Simulation summary

r2SCAN+rVV10 gives URbH<sub>2</sub>Br<sub>8</sub> [P-1, No. 2] a theoretical least direct gap of 1.57 eV and a theoretical band gap with spin-orbit coupling of 1.35 eV.
r2SCAN+rVV10 predicts that C<sub>3</sub>H<sub>14</sub>FInN<sub>2</sub>O<sub>6</sub>P<sub>2</sub> [P-1, No. 2] has a field gradient Vzz (In) of 2.40 ×10²¹ V/m², a field gradient's asymmetry (In) of 0.97, a quadrupole coupling size (In) of 44.8 MHz, a highest NQR line (In) of 6.86 MHz, a field gradient Vzz (F) of 5.56 ×10²¹ V/m² and a field gradient's asymmetry (F) of 0.19.
r2SCAN+rVV10 predicts that C12H18N2O4 [P21] has an energy above hull of 225 meV/atom, a cohesive energy of 4.57 eV/atom and a density of 1.44 g/cm³.
r2SCAN gives InZrCo<sub>2</sub> [Fm-3m, No. 225] a plasma frequency of 3.72 eV, a rms Fermi velocity of 5.48 ×10⁵ m/s and a resistivity times mean free path of 20.0 ×10⁻¹⁶ Ω m².
r2SCAN gives Ga<sub>2</sub>Hf<sub>6</sub>B [P-62m, No. 189] a permittivity at 633 nm (ε1) of 3.4 and a permittivity at 633 nm (ε2) of 26.
r2SCAN gives Bi<sub>2</sub>In<sub>2</sub>Au<sub>2</sub>Rh [C2/m, No. 12] an elastic constant (C46) of 19.4 GPa.
r2SCAN gives CrLa<sub>2</sub>Si<sub>2</sub> [C2/m, No. 12] a net moment of 0.00 μB/atom.
r2SCAN predicts that Ni6SnS2 [I4mm] has a states at the Fermi level per eV per atom of its element (Ni 3d) of 0.61, a states at the Fermi level per eV per atom of its element (Sn 5s) of 0.022, a states at the Fermi level per eV per atom of its element (Sn 5p) of 0.26 and a states at the Fermi level per eV per atom of its element (S 3p) of 0.36.